DFT results

tetragonal Li₅Sr₂Mg₂O₂F₉ (space group P4mm) by r²SCAN -> modulus of rigidity 52 GPa, Young's modulus 129 GPa
hexagonal Mg₂TiTaWN₅ (space group P6₃mc) by r²SCAN -> modulus of rigidity 180 GPa, Young's modulus 438 GPa
orthorhombic Sr₂AgInP₂H₂ (space group Pccm) by r²SCAN -> modulus of rigidity 29 GPa, Young's modulus 72 GPa
hexagonal MoRu₃Os₄ (space group P6̄m2) by r²SCAN -> modulus of rigidity 230 GPa, Young's modulus 572 GPa
hexagonal In₄Ga₃Al₃O₁₂N₂ (space group P6̄m2) by r²SCAN -> modulus of rigidity 93 GPa, Young's modulus 243 GPa
monoclinic Y₂PaTc₂ (space group C2/c) by PBEsol -> modulus of rigidity 45 GPa, Young's modulus 118 GPa
tetragonal Zr₂OsIrSb₂ (space group P4̄m2) by r²SCAN -> modulus of rigidity 61 GPa, Young's modulus 162 GPa
orthorhombic CuPdPt₂O₇ (space group Cmmm) by r2SCAN+U -> modulus of rigidity 26 GPa, Young's modulus 73 GPa